DFT results

At the r2SCAN+D4 level, CdZrN2 (P3m1) shows a calculated Kane energy at the minimum direct band gap of 2.53 eV and a calculated blueshift of the optical absorption onset from the electronic band gap of 0.14 eV.

At the r²SCAN level, CaSbI2 (P-3m1, #164) shows a calculated Kane energy at the minimum direct band gap of 0.11 eV.

According to r²SCAN, Ba2InO3Cl (P4/nmm) has a calculated Kane energy at the minimum direct band gap of 2.23 eV.

According to r²SCAN, AsCl5 (Pmmn, #59) has a calculated Kane energy at the minimum direct band gap of 0.00 eV.

At the r2SCAN+rVV10 level, GaSn2Br5 (P2_1/c, #14) shows a calculated Kane energy at the minimum direct band gap of 0.08 eV.

At the r2SCAN+rVV10 level, KCuCO3 (P2_1/m, #11) shows a calculated Kane energy at the minimum direct band gap of 0.00 eV.

At the r²SCAN level, MgIn2Se4 (P2_1/m, #11) (gap: HSE06, wavelength: 1550, thickness: 500) shows a calculated Kane energy at the minimum direct band gap of 2.75 eV.

According to r²SCAN, CaAc2HfS6 (P2_1/c, #14) has a calculated Kane energy at the minimum direct band gap of 0.37 eV.

According to r2SCAN+rVV10, Sr2Sb2O2Se3 (C2/c) has a calculated Kane energy at the minimum direct band gap of 1.58 eV.

According to r2SCAN+rVV10, K2Te2Se (Immm, #71) has a calculated Kane energy at the minimum direct band gap of 0.00 eV.

According to r²SCAN, Ta2Pt3S8 (Pbam) has a calculated Kane energy at the minimum direct band gap of 0.00 eV.

According to r2SCAN+rVV10, double perovskite Cs2NaScCl6 has a calculated Kane energy at the minimum direct band gap of 0.00 eV.

At the r²SCAN level, LiBaYTe3 (Cmcm, #63) (gap: HSE06, wavelength: 589, thickness: 500) shows a calculated Kane energy at the minimum direct band gap of 0.07 eV.

According to r²SCAN, LiTeF5 (C2, #5) (gap: HSE06, wavelength: 532, thickness: 500) has a calculated Kane energy at the minimum direct band gap of 2.56 eV.

At the r²SCAN level, NaCuO2 (Cmcm, #63) shows a calculated Kane energy at the minimum direct band gap of 0.00 eV.

According to r2SCAN+D4, Nb2O2Br3Cl (P1) has a calculated Kane energy at the minimum direct band gap of 0.00 eV.

According to r2SCAN+rVV10, MgZrBr4Cl2 (C2) has a calculated Kane energy at the minimum direct band gap of 0.40 eV.

According to r2SCAN+rVV10, Si3Cl4F4 (Cc) has a calculated Kane energy at the minimum direct band gap of 1.99 eV.

At the r2SCAN+rVV10 level, Cs2BeGeSe4 (Fddd, #70) shows a calculated Kane energy at the minimum direct band gap of 0.01 eV.

At the r2SCAN+rVV10 level, CsNbS3 (Cmc21) shows a calculated Kane energy at the minimum direct band gap of 0.00 eV.

At the r2SCAN+rVV10 level, yellow-phase CsSnI3 shows a calculated Kane energy at the minimum direct band gap of 1.24 eV.

At the r2SCAN+D4 level, NbSeBr3 (P63/m) shows a calculated Kane energy at the minimum direct band gap of 1.11 eV.

At the r2SCAN+rVV10 level, MgTeCl6 (P-31m, #162) shows a calculated Kane energy at the minimum direct band gap of 2.63 eV.

At the r2SCAN+rVV10 level, MgNb2O6 (Pbcn) (gap: HSE06, wavelength: 589, thickness: 500) shows a calculated Kane energy at the minimum direct band gap of 0.00 eV.

According to r²SCAN, RbNbSeS2 (Cmc2_1, #36) (gap: HSE06, wavelength: 589, thickness: 500) has a calculated Kane energy at the minimum direct band gap of 0.00 eV.

According to r²SCAN, ScSBr (Cmcm) has a calculated Kane energy at the minimum direct band gap of 0.00 eV.

At the r²SCAN level, Ba3Hf2SbO9 (P3m1, #156) shows a calculated Kane energy at the minimum direct band gap of 1.20 eV.

According to r²SCAN, TlSbS2 (Pm) (gap: HSE06, wavelength: 589, thickness: 500) has a calculated Kane energy at the minimum direct band gap of 0.95 eV.

At the r2SCAN+rVV10 level, AlWO4 (C2/m) shows a calculated Kane energy at the minimum direct band gap of 0.00 eV.

According to r2SCAN+rVV10, SbOF3 (P-1, #2) has a calculated Kane energy at the minimum direct band gap of 0.00 eV.

According to r²SCAN, Li2Ge3ON4 (Cm, #8) (gap: HSE06, wavelength: 589, thickness: 500) has a calculated Kane energy at the minimum direct band gap of 0.95 eV.

According to r2SCAN+D4, SbTeI (C2/m) has a calculated Kane energy at the minimum direct band gap of 0.00 eV and a calculated blueshift of the optical absorption onset from the electronic band gap of 0.46 eV.